Calculated properties

Q: What does PET-OMAD-S (machine-learned potential) give for SrAl2P2 (space group P63/mmc) (remark: without LO-TO splitting)?
A: The highest zone-center phonon frequency is 413 cm-1.

Q: What does MACE-MPA-0+D3(BJ) (machine-learned potential) give for Cd3Hg2Se5 (space group I-4m2) (-2% uniaxial strain along [100])?
A: The energy relative to the unstrained cell is 1.118 meV/atom and the uniaxial stress, positive in tension is -0.618 GPa.

Task: estimate the r2SCAN+rVV10 result for PdNb$_2$ (space group Fmmm, no. 69).
Answer: density of states within about 0.2 eV of the Fermi level 0.672 states/eV per atom and mean Fermi velocity 5.318 10⁵ m/s

Task: estimate the TASK result for CsNa2P (space group Pmmn).
Answer: hole mass (harmonic mean over directions) 1.569 m_e

Q: What does DFT-PBEsol give for HgCdMg$_2$Se$_4$ (space group Pm, no. 6)?
A: The lowest optical phonon at the zone centre (negative if imaginary) is 20.86 cm⁻¹.

Q: What does PET-OMAD-S (machine-learned potential) give for chalcopyrite MgGeAs$_2$ (remark: without LO-TO splitting)?
A: The highest zone-center phonon frequency is 286 cm-1.

Q: What does DFT-PBEsol give for Zn$_3$Mg$_3$S$_2$Te$_4$ (space group P1, no. 1) (remark: doubtful)?
A: The mean electronic relative permittivity is 6.652 and the long-wavelength refractive index (mean over directions) is 2.579.

Task: estimate the PET-MAD-S 1.6 (machine-learned potential) result for Al$_2$GaAs$_3$ (space group I-4m2, no. 119) (+1% uniaxial strain along [001]).
Answer: energy relative to the unstrained cell 0.521 meV/atom and uniaxial stress, positive in tension 0.731 GPa